Computed values

| formula | symmetry | case | measured | method | remark | result |
|---|---|---|---|---|---|---|
| ZnY2BaO5 (112) surface | Pnma | - | - | r²SCAN | - | surface energy 1.17 J m⁻² |
| Nb2Ca2O7 | P-1 | - | - | r²SCAN | - | a-axis lattice thermal conductivity at 300 K (r2SCAN, phonon BTE) 2.57 W/(m·K); κ_lat,b (300 K, BTE, r2SCAN) 2.55 W/(m·K); lattice thermal conductivity κL in the c direction at 300 K from the phonon BTE with the r2SCAN functional 2.36 W/(m·K); phonon mean-free-path at a normalised accumulated thermal conductivity of 0.5 at 300 K (Peierls–Boltzmann equation, r²SCAN) 14.7 nm; κL (avg., isotopically pure, 300 K, r2SCAN-BTE) 2.56 W/(m·K); Γ_4ph/Γ_total of heat-carrying phonons at 300 K (r2SCAN, BTE) 9.5 % |
| Tl4Pt2Er5 | Pbam | - | - | r²SCAN | - | V/N 24.0 Å3/atom |
| NiTaGe | Pnma | - | - | r²SCAN+rVV10 | - | magnetic moment 0.00 μ_B/atom |
| InTi3B | Pm-3m | - | - | r²SCAN | - | B0 131 GPa |
| C40 TaSi2 | P6422 | - | density 9140 kg/m³ (C40) | r²SCAN | - | D_calc 9.12 g/cm3; decomposition energy ΔEd (compound minus competing phases) -99 meV/atom; cohesive energy 6.20 eV atom⁻¹; density of states at the Fermi level 0.31 per eV per atom |
| Cu4Sc3Si4 | Immm | - | - | r²SCAN | - | B0 129 GPa |
| ZnAl | R-3m | (10-17) surface | - | r²SCAN+D4 | - | surface energy 0.95 J m⁻² |
| Zn2Ni4Y3 | Amm2 | compare: mixture | - | GGA-PBEsol | - | V_PBEsol 16.63 Å3/atom; PBEsol formation energy -0.411 eV atom⁻¹ |
| WNiO4 | P2/c | - | - | Boltzmann equation in r²SCAN+U | without scattering by spins | lattice thermal conductivity anisotropy κ_max/κ_min at 300 K (r2SCAN+U, BTE) 1.79; smallest principal value of the lattice thermal conductivity tensor at 300 K from the Boltzmann transport equation with r²SCAN+U 6.89 W/(m·K); r2SCAN+U BTE lattice thermal conductivity κ_lat at 300 K, averaged over x, y and z 9.22 W/(m·K) |
| Ir2EuSi2 | I4/mmm | - | - | r²SCAN | - | formation energy -1.05 eV atom⁻¹ |
| Cu5Pt7 | C2/m | - | - | r²SCAN+rVV10 | - | V/N 13.7 Å3/atom |
| CuCdAlS3 | Cm | - | - | r²SCAN+rVV10 | - | shear elastic modulus 27 GPa; Young's modulus 72 GPa |
| FeSi | Pm-3m | - | FeSi (P213): formation enthalpy -80.3 kJ/mol (298 K) | r²SCAN | - | formation energy -0.27 eV atom⁻¹ |
| Al2HgTe4 | I-4 | - | - | r²SCAN+rVV10 | - | V/N 32.1 Å3/atom |
| In2Zn3Te6 | R3 | - | - | perturbation theory (r²SCAN) | - | ε∞ (AMSET input) 8.4 |